Calculated properties

- AuScSe2 in R-3m: r2SCAN shear modulus 14 GPa, Young's modulus 39 GPa